* Rh6TaW (space group P-6m2): HSE06 DOS within ~0.2 eV of EF 0.488 states/eV per atom
* NaO2F2 (space group C2/m): HSE06 DOS within ~0.2 eV of EF 0.299 states/eV per atom
* GaAl2MoSc2 (space group C2/m), +1.8% shear strain between [010] and [100]: r2SCAN minimum optical phonon frequency ω_min at the Γ point (imaginary modes negative) 130.9 cm-1
* PtTiSi (space group F-43m): r2SCAN VRH Poisson's ratio 0.312, longitudinal sound speed in the polycrystalline material 5.651 km/s, aggregate shear-wave velocity VS 2.956 km/s, Debye temperature from elastic constants 383.9 K